Relaxed structures from a DFT study of interstitial Cu at the Ga core of the 90° Shockley partial in GaSb (F-43m)

They can include metastable forms and reference structures, such as a clean host or a free molecule. Learned potentials proposed many of the starting structures, and made any amorphous part.

The defect in the dipole's cell (CuGa288Sb288, net moment 1 μB), relaxed in r2SCAN:
577
Lattice="21.2393 -21.3152 0.0118 23.7565 21.3152 -0.032 0 0 17.3492" pbc="T T T"
Sb 24.479 -14.646 0.005
Ga 19.476 -13.752 0.009
Ga 26.942 -13.705 0
Sb 11.879 -11.106 0.013
Sb 19.441 -11.09 0.009
Sb 26.915 -11.066 0.003
Ga 21.95 -10.204 0.008
Sb 29.426 -7.553 0.001
Sb 21.985 -7.544 0.012
Ga 16.983 -6.653 0.004
Ga 31.921 -6.696 0.02
Ga 9.298 -6.636 0.009
Ga 24.493 -6.649 0.01
Sb 9.204 -3.968 0.003
Sb 17.105 -3.99 0
Sb 24.618 -3.99 0.013
Sb 31.967 -4.049 0.019
Ga 4.144 -3.106 0.005
Ga 19.66 -3.111 0.011
Ga 27.133 -3.093 0.01
Sb 20.026 -0.465 0.005
Ga 8.582 0.424 0.027
Ga 1.222 0.451 0.016
Ga 22.542 0.455 0.003
Sb 22.853 3.103 0.01
Sb 38.344 3.051 -0.007
Sb 15.478 3.241 0.021
Ga 25.381 4.008 0.011
Ga 40.836 4.009 -0.02
Ga 17.974 4.053 0.023
Sb 33.093 6.6 0.01
Sb 18.052 6.684 0.015
Sb 25.497 6.665 0.005
Ga 28.021 7.542 0.007
Ga 35.625 7.513 -0.014
Ga 20.541 7.563 0.007
Sb 13.117 10.18 -0.006
Sb 20.567 10.208 0.003
Sb 28.059 10.206 -0.002
Ga 15.608 11.029 0.019
Ga 23.055 11.106 -0.006
Ga 30.577 11.088 0.006
Sb 15.588 13.66 0.046
Sb 23.02 13.761 -0.014
Sb 30.55 13.759 -0.013
Ga 18.053 14.571 -0.023
Ga 25.511 14.654 -0.017
Sb 25.407 17.311 -0.028
Sb 3.763 -0.451 0.067
Ga 33.074 3.908 0.05
Ga 34.472 -3.269 0.154
Ga 14.971 0.684 0.374
Sb 34.997 -0.687 0.604
Ga 12.673 0.577 1.366
Sb 37.607 -0.662 1.921
Sb 13.225 -3.889 1.993
Sb 30.619 -11.082 2.149
Ga 13.173 -6.579 2.088
Ga 38.018 -3.271 2.148
Ga 26.312 0.454 2.134
Ga 42.517 0.467 2.128
Sb 11.771 3.176 2.089
Ga 7.006 4.079 2.116
Sb 36.884 6.564 2.148
Ga 9.401 7.609 2.1
Sb 21.653 17.284 2.141
Ga 24.12 18.193 2.138
Sb 23.781 20.852 2.145
Sb 18.381 -18.197 2.17
Ga 20.867 -17.293 2.174
Sb 20.747 -14.64 2.173
Sb 28.175 -14.602 2.153
Ga 15.654 -13.802 2.174
Ga 23.237 -13.749 2.171
Sb 15.651 -11.114 2.168
Sb 23.199 -11.094 2.173
Ga 33.119 -10.272 2.167
Ga 10.619 -10.181 2.186
Ga 18.174 -10.212 2.18
Ga 25.687 -10.19 2.175
Sb 33.109 -7.648 2.175
Sb 10.632 -7.483 2.169
Sb 18.214 -7.539 2.189
Sb 25.72 -7.54 2.177
Ga 35.597 -6.838 2.248
Ga 20.743 -6.658 2.184
Ga 28.215 -6.655 2.171
Sb 5.453 -3.969 2.185
Sb 20.873 -3.995 2.192
Sb 28.323 -4.001 2.178
Ga 15.857 -3.066 2.152
Ga 23.403 -3.09 2.181
Ga 30.825 -3.136 2.202
Ga 7.962 -3.031 2.211
Sb 31.133 -0.48 2.168
Sb 16.45 -0.448 2.238
Sb 23.748 -0.443 2.172
Ga 18.936 0.448 2.202
Ga 5.051 0.47 2.215
Sb 4.578 3.112 2.161
Sb 19.148 3.103 2.183
Sb 26.64 3.104 2.165
Ga 36.931 3.855 2.154
Ga 21.647 4.005 2.18
Ga 29.215 3.957 2.177
Ga 14.249 4.102 2.177
Sb 29.294 6.634 2.166
Sb 14.319 6.726 2.185
Sb 21.761 6.659 2.173
Ga 16.822 7.542 2.185
Ga 31.839 7.493 2.199
Ga 24.261 7.562 2.172
Sb 16.841 10.177 2.191
Sb 24.302 10.221 2.166
Sb 31.864 10.189 2.171
Ga 19.32 11.078 2.171
Ga 26.807 11.114 2.163
Sb 19.286 13.726 2.163
Sb 26.785 13.778 2.155
Ga 21.76 14.632 2.155
Ga 29.293 14.678 2.158
Sb 35.589 -4.221 2.318
Sb 7.646 -0.361 2.35
Sb 34.292 3.018 2.264
Ga 33.617 0.44 2.532
Cu 10.994 0.962 3.245
Sb 12.865 -0.582 3.989
Sb 41.243 -0.465 4.238
Ga 38.667 0.444 4.188
Sb 22.12 -18.201 4.342
Ga 24.59 -17.292 4.345
Sb 16.967 -14.658 4.337
Sb 24.474 -14.645 4.342
Ga 19.476 -13.763 4.341
Ga 26.948 -13.746 4.339
Sb 11.879 -11.119 4.349
Sb 19.446 -11.102 4.342
Sb 26.904 -11.103 4.341
Ga 14.391 -10.175 4.326
Ga 21.953 -10.213 4.343
Ga 29.386 -10.229 4.328
Sb 21.993 -7.554 4.345
Sb 29.387 -7.598 4.34
Sb 14.41 -7.481 4.302
Ga 31.883 -6.801 4.342
Ga 24.495 -6.648 4.344
Ga 9.382 -6.536 4.348
Sb 39.22 -4.072 4.35
Sb 24.621 -3.995 4.344
Sb 9.39 -3.825 4.347
Ga 4.116 -3.111 4.34
Ga 12.056 -3.132 4.252
Ga 27.13 -3.096 4.347
Sb 3.765 -0.451 4.332
Sb 27.437 -0.45 4.34
Ga 1.251 0.462 4.317
Sb 15.442 3.117 4.313
Sb 22.867 3.104 4.343
Sb 38.311 3.088 4.31
Sb 8.158 3.289 4.342
Ga 17.938 3.993 4.348
Ga 25.398 4.002 4.337
Ga 40.832 3.996 4.3
Ga 10.605 4.213 4.293
Sb 18.035 6.642 4.349
Sb 25.513 6.668 4.333
Sb 10.637 6.82 4.281
Ga 20.526 7.536 4.34
Ga 35.623 7.494 4.329
Ga 13.128 7.624 4.348
Ga 28.037 7.556 4.33
Sb 13.12 10.241 4.347
Sb 20.559 10.187 4.334
Sb 28.083 10.23 4.325
Ga 23.046 11.094 4.334
Ga 30.607 11.13 4.331
Sb 23.012 13.75 4.325
Sb 30.613 13.82 4.319
Ga 18.055 14.599 4.34
Ga 25.502 14.644 4.32
Sb 25.389 17.3 4.309
Ga 20.412 18.199 4.305
Ga 16.956 -6.621 4.356
Sb 31.909 -4.185 4.356
Sb 17.053 -3.947 4.369
Ga 19.627 -3.09 4.356
Sb 19.994 -0.444 4.431
Ga 29.959 0.403 4.366
Ga 15.298 0.458 4.411
Ga 22.542 0.454 4.369
Sb 30.435 3.047 4.372
Sb 33.089 6.579 4.396
Ga 15.622 11.042 4.368
Sb 15.604 13.664 4.398
Ga 34.358 -3.298 4.471
Ga 8.857 0.742 4.534
Ga 33.05 3.879 4.451
Sb 33.952 -0.722 4.891
Ga 11.244 0.659 5.746
Sb 31.299 -0.575 6.414
Sb 37.705 -0.504 6.431
Ga 42.498 0.453 6.416
Sb 11.817 3.192 6.386
Sb 18.355 -18.208 6.506
Ga 20.85 -17.307 6.51
Sb 20.736 -14.65 6.514
Sb 28.174 -14.579 6.531
Ga 15.695 -13.757 6.505
Ga 23.229 -13.759 6.515
Sb 15.671 -11.085 6.492
Sb 23.189 -11.103 6.516
Sb 30.623 -11.068 6.504
Ga 10.618 -10.187 6.518
Ga 18.191 -10.205 6.508
Ga 25.678 -10.2 6.509
Ga 33.116 -10.233 6.528
Sb 25.705 -7.552 6.515
Sb 33.109 -7.61 6.531
Sb 10.63 -7.49 6.519
Sb 18.229 -7.542 6.506
Ga 20.753 -6.661 6.511
Ga 28.199 -6.673 6.511
Ga 13.173 -6.602 6.506
Sb 5.438 -3.988 6.499
Sb 20.88 -4.004 6.509
Sb 28.288 -4.03 6.521
Sb 13.235 -3.917 6.507
Ga 30.767 -3.151 6.488
Ga 37.969 -3.168 6.501
Ga 23.407 -3.099 6.511
Ga 7.936 -3.039 6.49
Sb 23.746 -0.452 6.524
Sb 7.445 -0.389 6.498
Ga 4.928 0.472 6.502
Ga 26.255 0.469 6.508
Sb 4.577 3.125 6.506
Sb 19.127 3.089 6.522
Sb 26.618 3.114 6.515
Ga 14.308 4.034 6.493
Ga 21.64 3.989 6.509
Ga 29.174 3.999 6.511
Ga 37.019 3.969 6.517
Ga 7.001 4.108 6.544
Sb 21.757 6.65 6.508
Sb 36.943 6.641 6.495
Sb 14.33 6.676 6.495
Sb 29.275 6.664 6.508
Ga 16.822 7.533 6.519
Ga 24.262 7.548 6.502
Ga 31.814 7.53 6.533
Ga 9.407 7.62 6.476
Sb 16.844 10.171 6.534
Sb 24.302 10.209 6.498
Sb 31.855 10.213 6.509
Ga 19.327 11.063 6.504
Ga 26.808 11.1 6.495
Sb 19.3 13.707 6.495
Sb 26.781 13.765 6.486
Ga 21.764 14.644 6.491
Ga 29.289 14.661 6.483
Sb 21.66 17.301 6.479
Ga 24.131 18.208 6.478
Sb 23.811 20.87 6.454
Ga 35.599 -6.793 6.574
Sb 35.572 -4.169 6.623
Ga 15.823 -3.025 6.562
Ga 18.702 0.447 6.601
Sb 34.503 3.031 6.615
Sb 16.104 -0.365 6.772
Ga 35.254 0.455 6.851
Sb 11.048 -0.425 8.211
Ga 11.714 -3.031 8.547
Ga 30.01 0.428 8.545
Sb 39.212 -4.1 8.646
Sb 41.396 -0.47 8.624
Ga 38.914 0.431 8.559
Ga 10.678 4.101 8.592
Sb 10.643 6.727 8.621
Sb 25.417 17.318 8.645
Sb 22.112 -18.207 8.68
Ga 24.58 -17.303 8.687
Sb 16.968 -14.644 8.68
Sb 24.481 -14.646 8.683
Ga 19.476 -13.753 8.685
Ga 26.94 -13.699 8.689
Sb 11.876 -11.113 8.691
Sb 19.439 -11.091 8.685
Sb 26.913 -11.061 8.683
Ga 14.402 -10.219 8.67
Ga 21.947 -10.206 8.684
Ga 29.401 -10.184 8.672
Sb 14.449 -7.543 8.651
Sb 21.979 -7.548 8.688
Sb 29.423 -7.546 8.681
Ga 16.983 -6.659 8.68
Ga 24.484 -6.654 8.685
Ga 31.916 -6.69 8.695
Ga 9.301 -6.629 8.684
Sb 9.21 -3.958 8.682
Sb 17.107 -3.996 8.681
Sb 24.6 -3.998 8.69
Sb 31.953 -4.047 8.684
Ga 4.155 -3.096 8.682
Ga 19.659 -3.115 8.685
Ga 27.105 -3.094 8.679
Sb 20.02 -0.468 8.695
Sb 27.451 -0.453 8.663
Sb 3.827 -0.436 8.723
Ga 1.269 0.454 8.679
Ga 8.581 0.462 8.718
Ga 22.529 0.456 8.674
Sb 8.255 3.134 8.659
Sb 22.852 3.103 8.684
Sb 30.439 3.07 8.661
Sb 38.343 3.055 8.669
Sb 15.518 3.239 8.693
Ga 33.046 3.878 8.727
Ga 25.38 4.007 8.681
Ga 40.836 4.012 8.656
Ga 17.998 4.059 8.689
Sb 33.087 6.58 8.687
Sb 18.067 6.69 8.688
Sb 25.498 6.666 8.679
Ga 28.021 7.547 8.679
Ga 35.615 7.504 8.661
Ga 13.128 7.569 8.662
Ga 20.553 7.567 8.678
Sb 13.123 10.194 8.663
Sb 20.576 10.213 8.677
Sb 28.06 10.211 8.671
Ga 15.61 11.05 8.701
Ga 23.063 11.111 8.667
Ga 30.578 11.091 8.679
Sb 15.585 13.683 8.734
Sb 23.028 13.766 8.659
Sb 30.554 13.764 8.663
Ga 18.056 14.577 8.656
Ga 25.519 14.66 8.656
Ga 20.407 18.18 8.651
Ga 34.452 -3.265 8.834
Ga 14.955 0.68 9.025
Sb 34.945 -0.682 9.294
Ga 12.663 0.668 10.006
Sb 37.59 -0.65 10.574
Sb 13.229 -3.868 10.679
Sb 11.871 3.15 10.718
Sb 18.383 -18.198 10.843
Ga 20.867 -17.295 10.85
Sb 20.747 -14.642 10.848
Sb 28.182 -14.61 10.832
Ga 23.236 -13.752 10.848
Sb 15.648 -11.122 10.847
Sb 23.196 -11.097 10.848
Sb 30.623 -11.089 10.827
Ga 33.123 -10.278 10.841
Sb 33.113 -7.655 10.842
Sb 10.632 -7.472 10.848
Ga 28.206 -6.66 10.848
Ga 13.17 -6.561 10.768
Sb 28.299 -4.008 10.845
Ga 38.001 -3.257 10.826
Ga 15.857 -3.05 10.824
Sb 31.052 -0.483 10.788
Ga 26.215 0.465 10.818
Ga 42.54 0.47 10.798
Sb 4.587 3.104 10.839
Sb 26.62 3.107 10.848
Ga 36.922 3.845 10.83
Ga 29.195 3.973 10.846
Ga 7.017 4.068 10.802
Ga 14.28 4.151 10.824
Sb 29.285 6.646 10.846
Sb 36.876 6.556 10.823
Sb 21.761 6.655 10.849
Ga 9.409 7.601 10.784
Ga 24.26 7.561 10.846
Sb 24.303 10.22 10.84
Sb 31.864 10.192 10.845
Ga 19.331 11.088 10.845
Ga 26.808 11.115 10.838
Sb 19.294 13.733 10.838
Sb 26.787 13.778 10.829
Ga 21.768 14.635 10.829
Ga 29.294 14.68 10.834
Sb 21.661 17.287 10.815
Ga 24.128 18.195 10.811
Sb 23.806 20.856 10.805
Ga 15.649 -13.81 10.851
Ga 10.617 -10.173 10.86
Ga 18.169 -10.216 10.856
Ga 25.683 -10.192 10.855
Sb 18.208 -7.543 10.868
Sb 25.712 -7.543 10.852
Ga 35.588 -6.81 10.94
Ga 20.735 -6.662 10.86
Sb 5.457 -3.969 10.859
Sb 20.858 -4 10.873
Ga 23.383 -3.095 10.857
Ga 30.796 -3.142 10.859
Ga 7.962 -3.023 10.895
Sb 16.411 -0.434 10.928
Sb 23.682 -0.444 10.867
Ga 18.904 0.445 10.888
Ga 5.086 0.462 10.905
Sb 34.274 2.994 10.947
Sb 19.145 3.099 10.86
Ga 21.643 4 10.856
Sb 14.348 6.76 10.853
Ga 31.835 7.494 10.869
Ga 16.845 7.561 10.856
Sb 16.855 10.191 10.863
Sb 35.561 -4.182 11.02
Sb 7.677 -0.357 11.054
Ga 33.514 0.428 11.223
Sb 12.668 -0.39 12.535
Ga 38.669 0.441 12.842
Ga 12.073 -2.984 12.9
Sb 41.248 -0.466 12.899
Ga 29.873 0.437 12.938
Ga 10.66 4.116 12.914
Sb 10.65 6.742 12.936
Sb 22.119 -18.205 13.015
Ga 24.589 -17.3 13.017
Sb 16.966 -14.661 13.012
Sb 24.474 -14.652 13.016
Ga 19.474 -13.765 13.014
Ga 26.949 -13.757 13.014
Sb 11.877 -11.116 13.022
Sb 19.443 -11.104 13.017
Sb 26.901 -11.114 13.016
Ga 14.388 -10.17 13.001
Ga 21.95 -10.215 13.017
Ga 29.385 -10.249 13.005
Sb 21.987 -7.557 13.02
Sb 29.379 -7.618 13.012
Sb 14.407 -7.474 12.977
Ga 31.879 -6.844 13.011
Ga 24.488 -6.652 13.018
Ga 16.952 -6.614 13.032
Ga 9.384 -6.508 13.024
Sb 31.875 -4.23 13.002
Sb 39.218 -4.069 13.017
Sb 24.607 -3.998 13.018
Sb 17.04 -3.94 13.047
Sb 9.411 -3.796 13.022
Ga 4.115 -3.119 13.015
Ga 19.614 -3.089 13.037
Ga 27.112 -3.1 13.012
Sb 3.759 -0.46 13.002
Sb 27.376 -0.447 13
Ga 1.251 0.459 12.989
Sb 15.428 3.098 12.966
Sb 22.853 3.105 13.028
Sb 30.426 3.059 13.038
Sb 38.314 3.084 12.98
Sb 8.195 3.232 12.998
Ga 17.917 3.981 13.021
Ga 25.383 4.01 13.015
Ga 40.834 3.994 12.972
Sb 18.033 6.632 13.021
Sb 25.507 6.673 13.013
Ga 20.522 7.53 13.015
Ga 35.622 7.496 13.002
Ga 13.123 7.606 13.018
Ga 28.032 7.565 13.008
Sb 13.116 10.226 13.021
Sb 20.559 10.182 13.009
Sb 28.082 10.237 13.003
Ga 15.619 11.033 13.038
Ga 23.045 11.09 13.009
Ga 30.607 11.138 13.004
Sb 23.012 13.746 12.999
Sb 30.618 13.828 12.994
Ga 18.055 14.6 13.012
Ga 25.5 14.639 12.995
Sb 25.388 17.295 12.983
Ga 20.413 18.198 12.975
Sb 19.961 -0.441 13.123
Ga 15.146 0.428 13.072
Ga 22.505 0.456 13.067
Ga 33.05 3.886 13.125
Sb 33.085 6.584 13.069
Sb 15.605 13.657 13.069
Ga 34.29 -3.295 13.187
Ga 8.789 0.665 13.333
Sb 33.797 -0.7 13.683
Ga 11.069 0.651 14.347
Sb 31.171 -0.664 14.955
Sb 37.686 -0.502 15.079
Ga 42.49 0.451 15.084
Sb 11.806 3.133 15.06
Ga 14.285 4.011 15.143
Ga 9.421 7.573 15.129
Sb 23.799 20.865 15.122
Sb 18.355 -18.21 15.179
Ga 20.848 -17.309 15.183
Sb 20.733 -14.653 15.187
Sb 28.178 -14.606 15.198
Ga 15.699 -13.753 15.178
Ga 23.227 -13.763 15.186
Sb 15.672 -11.082 15.164
Sb 23.186 -11.108 15.189
Sb 30.628 -11.105 15.172
Ga 33.115 -10.251 15.203
Ga 10.619 -10.178 15.191
Ga 18.191 -10.201 15.183
Ga 25.674 -10.21 15.181
Sb 25.697 -7.562 15.187
Sb 33.108 -7.626 15.207
Sb 10.63 -7.481 15.189
Sb 18.229 -7.538 15.18
Ga 35.598 -6.807 15.241
Ga 20.753 -6.659 15.186
Ga 28.191 -6.699 15.182
Ga 13.164 -6.566 15.166
Sb 28.258 -4.057 15.186
Sb 5.425 -4.01 15.173
Sb 20.879 -4.002 15.186
Sb 13.212 -3.873 15.156
Ga 30.752 -3.264 15.157
Ga 37.964 -3.167 15.165
Ga 7.917 -3.059 15.164
Ga 23.408 -3.097 15.19
Ga 15.802 -3.015 15.239
Sb 23.753 -0.45 15.204
Sb 7.329 -0.443 15.239
Ga 4.851 0.455 15.207
Ga 26.264 0.477 15.192
Sb 4.578 3.115 15.174
Sb 19.104 3.088 15.203
Sb 26.614 3.121 15.19
Ga 21.622 3.987 15.193
Ga 29.168 4.001 15.18
Ga 37.033 3.976 15.188
Ga 7.017 4.076 15.185
Sb 21.747 6.647 15.187
Sb 36.946 6.646 15.168
Sb 14.322 6.657 15.168
Sb 29.276 6.666 15.183
Ga 16.813 7.519 15.187
Ga 24.253 7.545 15.182
Ga 31.814 7.539 15.205
Sb 16.842 10.157 15.201
Sb 24.295 10.205 15.176
Sb 31.855 10.22 15.181
Ga 19.323 11.057 15.176
Ga 26.801 11.094 15.173
Sb 19.298 13.702 15.166
Sb 26.771 13.755 15.163
Ga 21.762 14.64 15.164
Ga 29.277 14.645 15.157
Sb 21.659 17.297 15.15
Ga 24.129 18.204 15.15
Sb 35.57 -4.179 15.292
Ga 18.656 0.449 15.281
Sb 34.515 3.049 15.287
Sb 16.048 -0.354 15.428
Ga 35.242 0.471 15.548
Sb 11.061 -0.425 16.861
Ga 11.7 -3.022 17.22
Ga 38.893 0.418 17.23
Ga 10.63 4.069 17.23
Ga 14.404 -10.208 17.338
Ga 29.406 -10.194 17.333
Sb 14.447 -7.53 17.308
Sb 39.213 -4.103 17.309
Sb 27.559 -0.453 17.292
Sb 41.385 -0.472 17.291
Ga 30.152 0.442 17.261
Sb 8.221 3.098 17.327
Sb 30.472 3.089 17.319
Sb 10.639 6.701 17.299
Ga 13.121 7.552 17.334
Ga 20.407 18.179 17.319
Sb 22.11 -18.207 17.353
Ga 24.58 -17.301 17.35
Sb 16.969 -14.645 17.353
